Simulation summary

Sn3Ge3SeS3Te2 (space group Cm)
functional: PET-OMat-S (machine-learned potential)
transverse wave speed cT in a polycrystalline solid: 1.679 km s⁻¹
Debye temperature ΘD from the average sound velocity: 186.5 K

Co14AgRh (space group Cm)
functional: MACE-MPA-0 (machine-learned potential)
transverse wave speed cT in a polycrystalline solid: 2.969 km s⁻¹
Debye temperature ΘD from the average sound velocity: 436.4 K